{"formula": "Ca2ScNbO6", "sg": "P21/c", "xc": "r²SCAN", "shear modulus of elasticity [GPa]": 96, "Young's modulus [GPa]": 241}
{"formula": "KZn(CO3)F", "sg": "No. 188", "xc": "r2SCAN+rVV10", "shear modulus of elasticity [GPa]": 23, "Young's modulus [GPa]": 61}
{"formula": "La2PbSi2", "sg": "No. 65", "xc": "r2SCAN+rVV10", "shear modulus of elasticity [GPa]": 21, "Young's modulus [GPa]": 58}
{"formula": "SrCa3Si2", "sg": "No. 11", "xc": "r²SCAN", "shear modulus of elasticity [GPa]": 25, "Young's modulus [GPa]": 61}
{"formula": "Sc4Co4Ge7", "sg": "No. 139", "xc": "r²SCAN", "shear modulus of elasticity [GPa]": 87, "Young's modulus [GPa]": 212}
{"formula": "Y2HfN2", "sg": "No. 166", "xc": "GGA-PBEsol", "shear modulus of elasticity [GPa]": 37, "Young's modulus [GPa]": 101}
{"formula": "DyCo2Ge2", "sg": "No. 139", "xc": "r²SCAN", "shear modulus of elasticity [GPa]": 74, "Young's modulus [GPa]": 186}
{"formula": "Al2Te2Se", "sg": "No. 44", "xc": "r2SCAN+rVV10", "shear modulus of elasticity [GPa]": 19, "Young's modulus [GPa]": 47}
{"formula": "Ca3NF3", "sg": "No. 221", "xc": "r2SCAN+rVV10", "shear modulus of elasticity [GPa]": 58, "Young's modulus [GPa]": 142}
{"formula": "TaW", "sg": "No. 65", "xc": "r2SCAN+rVV10", "shear modulus of elasticity [GPa]": 80, "Young's modulus [GPa]": 218}
{"formula": "CaY2Te4", "sg": "No. 10", "xc": "r2SCAN+rVV10", "shear modulus of elasticity [GPa]": 25, "Young's modulus [GPa]": 60}
{"formula": "Cu2Ni3Se8", "sg": "No. 12", "xc": "r²SCAN", "shear modulus of elasticity [GPa]": 25, "Young's modulus [GPa]": 67}
{"formula": "Pd2InTe", "sg": "No. 187", "xc": "r²SCAN", "shear modulus of elasticity [GPa]": 29, "Young's modulus [GPa]": 80}
{"formula": "Th2N2S", "sg": "No. 164", "xc": "r²SCAN", "shear modulus of elasticity [GPa]": 66, "Young's modulus [GPa]": 169}
{"formula": "TaTe2", "sg": "No. 194", "xc": "DFT-LDA", "shear modulus of elasticity [GPa]": 22, "Young's modulus [GPa]": 56}
{"formula": "Mg2WO5", "sg": "No. 63", "xc": "r²SCAN", "shear modulus of elasticity [GPa]": 63, "Young's modulus [GPa]": 163}
{"formula": "CaZnSeS", "sg": "No. 156", "xc": "r²SCAN", "shear modulus of elasticity [GPa]": 6, "Young's modulus [GPa]": 17}
{"formula": "Cu3AsSe2S2", "sg": "No. 31", "xc": "r²SCAN", "shear modulus of elasticity [GPa]": 33, "Young's modulus [GPa]": 86}
{"formula": "rock-salt HfN", "lab value": "shear modulus 202 GPa (cubic), Young's modulus 498 GPa (rock salt, orientation average from single-crystal elastic constants)", "xc": "r²SCAN", "shear modulus of elasticity [GPa]": 164, "Young's modulus [GPa]": 413}
{"formula": "Pt2MnSi", "sg": "No. 63", "xc": "r²SCAN", "shear modulus of elasticity [GPa]": 65, "Young's modulus [GPa]": 175}
{"formula": "Ba5In4Te4S7", "sg": "No. 44", "xc": "r²SCAN", "shear modulus of elasticity [GPa]": 16, "Young's modulus [GPa]": 42}
{"formula": "Na2ZrTe3", "sg": "No. 12", "xc": "r²SCAN", "shear modulus of elasticity [GPa]": 18, "Young's modulus [GPa]": 45}
{"formula": "TiRuO4", "sg": "No. 65", "xc": "r²SCAN", "shear modulus of elasticity [GPa]": 110, "Young's modulus [GPa]": 288}
{"formula": "Fe2Ir", "sg": "No. 63", "xc": "r²SCAN", "shear modulus of elasticity [GPa]": 104, "Young's modulus [GPa]": 269}